DFT results

a-InGaZnO₄ at a low density of 4.75 g/cm³, Ga atom (neighbours O at 1.92, 1.94, 1.99 and 1.99 Å; H at 1.66 Å; nearest metal Zn at 2.71 Å; 1.66 Å from the defect) at an O vacancy holding one H (charge -1; as H on metal; the missing O was bonded to 1 In, 1 Ga and 2 Zn; nearest metals Zn at 1.7 Å, Ga at 2.0 Å, Zn at 2.3 Å, In at 2.5 Å and Zn at 3.2 Å) by LAK on r²SCAN geometries (remark: such values missed their lab check; a learned potential made the glass; it may ionize in a larger cell; metals trap two of the electrons, and in HSE06 such forms are almost never as stable as charge +1) -> quadrupole coupling C_Q of ⁷¹Ga 13.8 MHz, field-gradient asymmetry η 0.34